Compound	Space group	Theory	Wavelength (dip in reflectance) [nm]	Reflectance (dip in reflectance) [%]
PtRhTe2	R3m	r²SCAN+rVV10	650	57
Ca3Pt8Ge	R3m	r2SCAN meta-GGA	740	53
ordered Sc3In0.5Ga0.5	P4/mmm	r2SCAN meta-GGA	460	36
Hf2PdZn16	R3m	r2SCAN meta-GGA	490	52
Y3In3TiSe8	R-3m	r²SCAN+rVV10	620	25
CsPdS	C2/m	r²SCAN+rVV10	480	13
La4Ir3	R-3m	r2SCAN meta-GGA	570	46
Sr2Au3	R-3m	r2SCAN meta-GGA	400	22